DFT results

r²SCAN with spin–orbit coupling gives negative charge carriers (e⁻) in trigonal Ba<sub>3</sub>ZnNb<sub>2</sub>O<sub>9</sub> (barium zinc niobium oxide) in P-3m1 a Seebeck coefficient at 300 K and a carrier concentration of 1e+18 cm⁻³ of -533 uV/K, a Seebeck coefficient at 300 K and a carrier concentration of 1e+19 cm⁻³ of -340 uV/K, a Seebeck coefficient at 300 K and a carrier concentration of 1e+20 cm⁻³ of -185 uV/K and a Seebeck coefficient at 300 K and a carrier concentration of 1e+21 cm⁻³ of -111 uV/K.

r²SCAN+rVV10 gives orthorhombic BaSrMgP<sub>2</sub> (barium strontium magnesium phosphide) in Cmc2<sub>1</sub> a frequency of the highest phonon mode of 357 cm-1, a highest LO phonon frequency at Γ of 357 cm-1, a mean phonon frequency of 175 cm-1, a Debye temp. (from avg. phonon frequency) of 336 K, a width of the largest phonon bandgap of 12 cm-1 and a vibrational zero-point energy of 32.6 meV atom⁻¹.